| formula | symmetry | method | average bond length from Ru to its 4 closest atoms [Å] |
|---|---|---|---|
| Sc₂MnRu₃Si₄ | C222 | r2SCAN | 2.345 |